{"formula": "ordered Ge₀.₇₅Si₀.₂₅", "sg": "#156", "xc": "PET-OMat-S (machine-learned potential)", "volume per atom [Å^3/atom]": 22.9}
{"formula": "Hf1 N3 Ta1 Zr1", "sg": "#156", "xc": "SevenNet-0 (machine-learned potential)", "E_f [eV atom⁻¹]": -1.48}
{"formula": "ordered W₀.₅Mo₀.₅Te₂", "sg": "#187", "case": "(0001)-plane biaxial strain: +0.5%", "xc": "HSE06@PBE", "computed direct gap E_g,dir [eV]": 1.421}
{"formula": "Mn3 Ni3 Sn2", "sg": "#38", "xc": "SevenNet-l3i5 (machine-learned potential)", "lowest q = 0 optical phonon frequency ν_opt (minus sign if imaginary) [cm-1]": 84.93}
{"formula": "C1 Ge1 Si2", "sg": "#31", "case": "strained +3.6% in shear between [001] and [010]", "xc": "PBE+D3(BJ)", "computed band gap [eV]": 0.00}
{"formula": "Li2La2SnSi2", "sg": "Cmc21", "xc": "DFT (PBEsol)", "mass density [g/cm3]": 5.020, "mean nearest-neighbor separation [angstrom]": 2.760, "a-axis lattice constant [angstrom]": 4.515, "lattice parameter b [angstrom]": 19.17, "c [angstrom]": 7.132, "avg. NN distance at the Sn site (3 neighbors) [angstrom]": 2.631}
{"formula": "Al2 O6 Ti1 Y1", "sg": "#44", "xc": "DFT (PBE)", "bulk modulus B [GPa]": 183}
{"formula": "MoSSe", "sg": "P3m1", "xc": "HSE06@PBE", "computed direct gap E_g,dir [eV]": 1.713}